r²SCAN+rVV10 run on unsupported 4-cation-layer slab model of the rutile (P42/mnm) TiO2 (110) surface, 2×1 slab, coverage of 4 HF per 38 Å² on each face (remark: not checked against measurements; these methods wrongly put other TiO2 phases below rutile) finished: total energy referenced to the bulk P42/mnm rutile phase and isolated HF molecules (T = 0 K) = -272.8 meV per cation